DFT results

2H-AlN
functional: GGA-PBEsol
electron effective mass: 0.30 electron masses

Cu2TiP2Cl2 in Fmm2
functional: PBE+D3(BJ)
volume: 20 Å³ per atom

orthorhombic AgFeF4 in Cmmm, No. 65, -0.5% uniaxial strain along [100]
functional: MACE-MPA-0 (machine-learned potential)
volume: 15 Å³ per atom

cubic MoPtSi in F-43m, No. 216
functional: GGA-PBEsol
density of states within about 0.2 eV of the Fermi level: 1.264 states/eV per atom
mean Fermi velocity: 2.485 10⁵ m/s
shear modulus (Hill average): 9.77 GPa
Young's modulus (Hill average): 28.87 GPa
elastic constant C11: 215.0 GPa
elastic constant C12: 200.8 GPa